- GaCu2Ba (space group R-3m): r2SCAN meta-GGA formation energy -0.25 eV/atom
- SnTh2 (space group I4/mcm): DFT (PBE) formation energy -0.44 eV/atom
- Pd2Li3H3 (space group I4/mmm): r2SCAN meta-GGA volumetric mass density 4.97 g/cm³, energy relative to competing phases 17 meV/atom, cohesive energy per atom 2.92 eV/atom, DOS at E_F 0.13 per eV per atom
- AgAcSi(110) surface (space group I41md): r2SCAN meta-GGA surface formation energy 0.99 J m-2
- Co3Gd (space group R-3m): r2SCAN meta-GGA formation energy -0.08 eV/atom
- SiAs2O7 (space group P63/m): DD-r2SCANH with spin-orbit coupling DD-r²SCANH E_g(min. direct) − E_g(fundamental) 0.00 eV
- zircon-type scandium(III) phosphate: r2SCAN meta-GGA hole self-trapping energy 0.40 eV, STH level depth 1.37 eV
- Ti3B2C2 (space group R-3m): DFT (PBEsol) formation energy -1.00 eV/atom